Simulation summary

RPBE predicts that Pb substituting for Au at the Σ7 (321)[-111] symmetric tilt grain boundary in fcc Au (one Pb atom per 0.32 nm² of boundary, pulled along its normal at 0 K with the lateral lattice held, 44-site bicrystal 5.1 Å across at its narrowest with boundaries 12 Å apart, strain counted from the clean bicrystal's length, tension positive) (remark: not fully relaxed) has a normal stress at 15% strain of 3.5 GPa and a normal stress at 18% strain of 3.6 GPa.

RPBE predicts that Pb_Al at the fcc Al Σ9 (221)[1-10] symmetric tilt grain boundary (one Pb atom per 0.48 nm² of boundary, pulled along its normal at 0 K with the lateral lattice held, 80-site bicrystal 5.6 Å across at its narrowest with boundaries 14 Å apart, strain counted from the clean bicrystal's length, tension positive) (remark: not fully relaxed) has a normal stress at 15.75% strain of 4.2 GPa and a normal stress at 18% strain of 4.1 GPa.

RPBE predicts that a substitutional silver impurity at the Σ5 (210)[001] symmetric tilt grain boundary in face-centered cubic copper (one Ag atom per 0.14 nm² of boundary, pulled along its normal at 0 K with the lateral lattice held, 30-site bicrystal 3.6 Å across at its narrowest with boundaries 12 Å apart, strain counted from the clean bicrystal's length, tension positive) has a normal stress at 0% strain of -4.2 GPa, a normal stress at 3% strain of 0.4 GPa, a normal stress at 6% strain of 4.2 GPa, a normal stress at 9% strain of 7.1 GPa, a normal stress at 12% strain of 9.4 GPa and a normal stress at 15% strain of 10.9 GPa.

GGA-PBEsol gives the Σ3 (110) twist grain boundary in bcc Mo (pulled along its normal at 0 K with the lateral lattice held, 39-site bicrystal 2.7 Å across at its narrowest with boundaries 15 Å apart, 450 eV cutoff, strain counted from the clean bicrystal's length, tension positive) a normal stress at 0% strain of 0.0 GPa, a normal stress at 3% strain of 11.7 GPa, a normal stress at 6% strain of 21.6 GPa, a normal stress at 9% strain of 29.0 GPa, a normal stress at 12% strain of 34.3 GPa and a normal stress at 15% strain of 38.4 GPa.

r2SCAN meta-GGA predicts that the Σ5 (310)[001] symmetric tilt grain boundary in fcc Ir (pulled along its normal at 0 K with the lateral lattice held, 44-site bicrystal 3.9 Å across at its narrowest with boundaries 14 Å apart, 450 eV cutoff, strain counted from the clean bicrystal's length, tension positive) (remark: not fully relaxed) has a normal stress at 9.75% strain of 24.5 GPa, a normal stress at 10.5% strain of 20.8 GPa, a normal stress at 12% strain of 22.8 GPa, a normal stress at 15% strain of 24.1 GPa and a normal stress at 18% strain of 21.9 GPa.

RPBE gives the [1-210] symmetric tilt grain boundary with (10-15) boundary plane in hcp Ru (pulled along its normal at 0 K with the lateral lattice held, 60-site bicrystal 2.7 Å across at its narrowest with boundaries 12 Å apart, 450 eV cutoff, strain counted from the clean bicrystal's length, tension positive) a normal stress at 0% strain of -0.1 GPa, a normal stress at 3% strain of 11.5 GPa, a normal stress at 6% strain of 20.0 GPa and a normal stress at 9% strain of 24.9 GPa.